Simulation summary

Calculations on CsTlS₂O₈ in R3̄ with r2SCAN yield a principal EFG component Vzz at the Cs site of 5.92 ×10²¹ V/m², an EFG asymmetry parameter η at the Cs site of 0.00, an unsigned quadrupole coupling constant (QCC) of Cs of 0.491 MHz, a maximum cesium nuclear quadrupole resonance (NQR) frequency of 0.105 MHz, a principal EFG component Vzz at the Tl site of -3.04 ×10²¹ V/m² and an EFG asymmetry parameter η at the Tl site of 0.00. Calculations on the scandium cobalt gallium silicide Sc₃CoGa₃Si₂ in P6̄2m with r2SCAN yield a volume per atom of 16.2 Å^3/atom. With r2SCAN, we obtain for the manganese antimonide Mn₅Sb in Cmmm a reflectivity at 450 nm of 46 %, a reflectivity at 550 nm of 46 %, a reflectivity at 633 nm of 48 % and a reflectivity at 650 nm of 48 %. Calculations on chromium trioxide in Ama2 with r2SCAN+rVV10 yield a ⟨q_Bader⟩(Cr) of 2.20 e and a ⟨q_Bader⟩(O) of -0.73 e. With r2SCAN, we obtain for the rubidium iron hafnium sulfide RbFeHfS₃ in P1̄ an average electron effective mass of 1.50 m_0. Calculations on the scandium indium iodide ScIn₂I₅ in Cm with r2SCAN+rVV10 yield a volume per atom of 41.2 Å^3/atom. Calculations on the potassium rhodium fluoride KRhF₆ in R3̄m with r2SCAN yield a NN Rh–F separation of 1.87 Å and a NN K–F separation of 2.83 Å. Calculations on lead nickel tungstate in Fm3̄m with r2SCAN+U yield an average electron effective mass of 2.40 m_0.